[PBEsol ΔSCF on r²SCAN+rVV10 geometries] hydroxylated monoclinic HfO2(-111), with 2.3 terminal OH, 2.3 bridging OH and 2.3 H2O per nm², surface Hf atom (bonded to 7 O, and to O of the adsorbate; 2.3 Å below the adsorbate-free surface's top heavy atom) beside adsorbed atomic O, coverage 0.76 per nm² (remark: its lab check passed, but had no case like this; its calibration, in a metal, may not carry over; less sure for a transition metal in a compound): Hf 4f7/2 core-level binding energy (CLBE, from the surface's pre-adsorption vacuum level, aligned to one measured peak) = 20.76 eV